{"formula": "amorphous SiO₂ with 4.1 OH/nm²", "case": "reaction O-H* + Ru(dmpd)2 → O-Ru(dmpd)* + Hdmpd (Ru(dmpd)2 = bis(2,4-dimethylpentadienyl)ruthenium) at a full inhibitor layer of acetic acid (bound by AcOH + OH* → C2H3O2* + H2O; 3.4 per nm²), 1.45 nm² cell, gas at 10 Pa", "xc": "transition-state theory on r2SCAN+rVV10", "remark": "not checked against measurements; from a constrained structure, not a true saddle; one patch of a glass that a learned potential made; the slab has a lower form; with estimated vibrations", "base-10 logarithm of the per-site net rate in s⁻¹ at 150 °C, assuming no competing reactions": -11.5, "base-10 logarithm of the per-site net rate in s⁻¹ at 250 °C, assuming no competing reactions": -9.6, "base-10 logarithm of the per-site net rate in s⁻¹ at 350 °C, assuming no competing reactions": -8.3}
{"formula": "amorphous Si₃N₄, surface groups: 4.3 NH₂/nm² + 4.3 NH/nm²", "case": "reaction N-H* + Si(nBu)(OH)3 → N-Si(nBu)(OH)2* + H2O (Si(nBu)(OH)3 = butyltrihydroxysilane), 1.16 nm² cell, gas at 10 Pa", "xc": "transition-state theory on rev-vdW-DF2//r2SCAN+rVV10", "remark": "this method missed its lab check on sticking probabilities; its edge-sharing tetrahedra may be unusually reactive; one patch of a glass that a learned potential made; the slab has a lower form; with estimated vibrations", "base-10 logarithm of the per-site net rate in s⁻¹ at 150 °C, assuming no competing reactions": -6.8, "base-10 logarithm of the per-site net rate in s⁻¹ at 250 °C, assuming no competing reactions": -6.2, "base-10 logarithm of the per-site net rate in s⁻¹ at 350 °C, assuming no competing reactions": -5.8, "base-10 logarithm of the per-site net rate in s⁻¹ at 450 °C, assuming no competing reactions": -5.6}